{"formula": "TiAgTlTe3", "sg": "P2_1/m", "xc": "DFT (r2SCAN)", "electronic dielectric constant": 19.37, "min. optical phonon freq. [1/cm]": 27, "maximum phonon frequency ω_max at Γ (with NAC) [1/cm]": 253, "mean Born effective charge Z* of thallium [e]": 2.61, "greatest of the three principal refractive indices": 5.23}